First-principles data

| compound | space group | case | method | remark | phonon frequency f_50 at 50% of the accumulated κ_ph [THz] | phonon mean free path at 50% cumulative thermal conductivity [nm] |
|---|---|---|---|---|---|---|
| β-Ga2O3 | C2/m | interstitial Fe, charge +3, 5 unpaired electrons, no free-carrier scattering, 1e20 defects/cm³, 300 K, relaxation-time approximation | PBEsol (partly with r2SCAN force constants) + T-matrix and Boltzmann transport | the same calculation in r2SCAN missed its lab check on dopants that give free carriers; the defect's scattering is probably a little low; leaves out scattering by the defect's spin or reorientation; rough, as a distortion around the defect is nearly unstable | 1.7 | 68 |
| zincblende gallium arsenide | - | Ti interstitial, charge state +1, 3 unpaired electrons, free-carrier scattering neglected, defect concentration 1 × 10²⁰ cm⁻³, T = 300 K, RTA | PBEsol (partly with r2SCAN force constants) + T-matrix and Boltzmann transport | the same calculation in r2SCAN missed its lab check on dopants that give free carriers; the defect's scattering is probably a little low; leaves out scattering by the defect's spin or reorientation | 1.3 | 310 |
| diamond cubic silicon | Fd-3m | B interstitial, defects of charge -1 at 1×10²⁰ cm⁻³, 300 K, single-mode relaxation time approximation, no scattering by free electrons or holes | PBEsol (partly with r2SCAN force constants) + T-matrix and Boltzmann transport | the same calculation in r2SCAN missed its lab check on dopants that give free carriers; rough, as its electronic state depends on the k-points; sensitive to a small gap between the defect's levels | 1.3 | 1300 |
| β-silicon nitride | - | H substituting for N, 2c (on the threefold axis) N site, charge -2, H relaxed off the site, like an interstitial beside a vacancy, no free-carrier scattering, 1e20 defects/cm³, 300 K, relaxation-time approximation | PBEsol (partly with r2SCAN force constants) + T-matrix and Boltzmann transport | the same calculation in r2SCAN missed its lab check on dopants that give free carriers; the defect's scattering is probably a little low; this method makes the pure crystal's conductivity far too high; rough, as an atom is too loosely held to be harmonic | 3.3 | 250 |